Within AM05, LiHg₆Cd in P4/mmm, no. 123 (at the lattice parameters of LiAu₆Cd) is found to have a DOS within ~0.2 eV of EF of 0.234 states/eV per atom.